Computed values

Task: estimate the r2SCAN+D3(BJ) result for a Vac_{Pt}⁰ center (next to 4 Ir and 8 Pt) in Ir₄Pt₅ (I4/mmm) (Ir-rich environment, 27 atoms per supercell).
Answer: formation energy 1.18 eV

Q: What does HSE06 give for a neutral O vacancy (site 2 of 2) in Mg2VO3 (Immm) (48-atom cell, from the pure elements) (remark: doubtful: it includes the strain energy of another functional's geometry)?
A: The formation energy is 6.23 eV.

Q: What does r²SCAN give for a Vac_{Ir}⁰ center (next to 3 Cu and 9 Ir) in Ir₃Cu (C2/m) (Ir-rich environment, 36 atoms per supercell)?
A: The formation energy is 2.08 eV.

Task: estimate the GGA-PBEsol result for a Fe_{Ni}⁰ center (next to 4 B, 5 Fe and 6 Ni) in Fe₅Ni₃B₄ (Amm2) (36-atom host supercell, chemical potentials taken from the elemental phases).
Answer: formation energy -0.21 eV

Task: estimate the r²SCAN result for a Bᵢ⁰ center in HfZr₃NbN₅ (R3m) (30-atom host supercell, chemical potentials taken from the elemental phases).
Answer: formation energy 3.68 eV

Task: estimate the HSE06 result for a P_{Al}⁰ center (site 3 of 3) in ordered In₀.₂₅Al₀.₇₅P₀.₇₅As₀.₂₅ (Cm) (48-atom host supercell, chemical potentials taken from the elemental phases).
Answer: formation energy 3.44 eV

Task: estimate the GGA-PBEsol result for a Vac_{I}⁰ center (next to 1 Cs, 3 In and 2 K) in ordered Cs₀.₅K₀.₅InI₂ (P2/m) (32-atom host supercell, chemical potentials taken from the elemental phases).
Answer: formation energy 2.97 eV

Q: What does mBEEF give for a Te_{Pd}⁰ center (site 4 of 4) in Pd₉Ni₂Te (P4/mmm) (24-atom host supercell, chemical potentials taken from the elemental phases) (remark: doubtful: it includes the strain energy of another functional's geometry)?
A: The formation energy is -1.16 eV.

Q: What does HSE06 give for a Vac_{Ba}⁰ center in BaIrNiAs₂ (I4̄m2) (25-atom host supercell, chemical potentials taken from the elemental phases) (remark: doubtful: it includes the strain energy of another functional's geometry)?
A: The formation energy is 2.47 eV.

Q: What does r²SCAN give for a Vac_{Ta}⁰ center (8-fold site) in Ta₈Cr (I4/mmm) (Ta-rich environment, 27 atoms per supercell)?
A: The formation energy is 2.93 eV.

Q: What does r2SCAN+D3(BJ) give for a Vac_{In}⁰ center (next to 4 As) in ordered In₀.₇₅Ga₀.₂₅As₀.₇₅Sb₀.₂₅ (Amm2) (32-atom host supercell, chemical potentials taken from the elemental phases) (remark: doubtful: it includes the strain energy of another functional's geometry)?
A: The formation energy is 3.84 eV.

Q: What does GGA-PBEsol give for a Vac_{Mn}⁰ center (site 3 of 3) in BaMnO₃ (barium manganite) (R3m) (30-atom host supercell, chemical potentials taken from the elemental phases)?
A: The formation energy is 5.85 eV.

Q: What does PET-MAD-S 1.6 (machine-learned potential) give for a neutral vanadium-on-Nb antisite defect in NbV₂Ga₂ (P4/mbm) (30-atom host supercell, chemical potentials taken from the elemental phases)?
A: The formation energy is 0.42 eV.

Task: estimate the TM result for a Vac_{Mg}⁰ center in MgYPd₅P₂ (P4/mmm) (36-atom host supercell, chemical potentials taken from the elemental phases) (remark: doubtful: it includes the strain energy of another functional's geometry).
Answer: formation energy 3.20 eV

Q: What does HSE06 give for a neutral Ta-on-Ti antisite (site 2 of 3) in Ti5TaC5 (P-1) (33-atom cell, from the pure elements) (remark: doubtful: it includes the strain energy of another functional's geometry)?
A: The formation energy is 0.28 eV.

Task: estimate the r2SCAN+SOC result for a neutral S vacancy (site 1 of 3) in a sheet of Nb2RhS6 (45-atom cell, from the pure elements).
Answer: formation energy 1.88 eV

Task: estimate the N12 result for a Vac_{Ti}⁰ center in Ti₄PdS₈ (F4̄3m) (52-atom host supercell, chemical potentials taken from the elemental phases).
Answer: formation energy 5.07 eV

Q: What does BEEF-vdW give for a Vac_{Zr}⁰ center in YZr₂Ga₉ (P4/mmm) (24-atom host supercell, chemical potentials taken from the elemental phases) (remark: doubtful: it includes the strain energy of another functional's geometry)?
A: The formation energy is 1.78 eV.

Q: What does r2SCAN+SOC give for a Vac_{Hg}⁰ center (site 4 of 7) in Hg₇Se₃Te₄ (Cm) (42-atom host supercell, chemical potentials taken from the elemental phases) (remark: doubtful: it includes the strain energy of another functional's geometry)?
A: The formation energy is 1.50 eV.

Task: estimate the GGA-PBEsol result for a Vac_{S}⁰ center (site 1 of 2) in AuSbS₂ (P1̄) (32-atom host supercell, chemical potentials taken from the elemental phases) (remark: doubtful: it includes the strain energy of another functional's geometry).
Answer: formation energy 1.33 eV

Q: What does GGA-PBEsol give for a Vac_{Cd}⁰ center in CdZn₅SeTe₅ (P3m1) (48-atom host supercell, chemical potentials taken from the elemental phases)?
A: The formation energy is 2.55 eV.

Q: What does vdW-DF-cx give for a Vac_{Rh}⁰ center in Rh₂PdSn (I4/mmm) (32-atom host supercell, chemical potentials taken from the elemental phases) (remark: doubtful: it includes the strain energy of another functional's geometry)?
A: The formation energy is 0.71 eV.

Q: What does r²SCAN give for a Vac_{Sb}⁰ center in Zr₄GaSb (P4/mcc) (24-atom host supercell, chemical potentials taken from the elemental phases)?
A: The formation energy is 2.32 eV.

Task: estimate the HSE06 result for a Heᵢ⁰ center in Ag₃SeF₂ (Immm) (30-atom host supercell, chemical potentials taken from the elemental phases) (remark: doubtful: it includes the strain energy of another functional's geometry).
Answer: formation energy 1.43 eV